Compound, Symmetry, System, Method, Remark, Result
Cd3Mg3S4Se2, Cm, "neutral S vacancy (site 4 of 4), pure-element reservoirs, 36-atom supercell", TPSS, doubtful: it includes the strain energy of another functional's geometry, E_f 2.48 eV
Ga2Se3, -, "(010) film, about 12 Å thick, with S for the outermost Se", PBE0@PBE, -, ionisation energy 6.49 eV
3R-WS2, -, "nanosheet, layer count 1", DFT (LDA), -, electron affinity (EA) 3.95 eV
PdPt7GeSi7, Pm, "neutral antisite Ge on the Pt sublattice (site 3 of 5), pure-element reservoirs, 32-atom supercell", rev-vdW-DF2, doubtful: it includes the strain energy of another functional's geometry, E_f 3.22 eV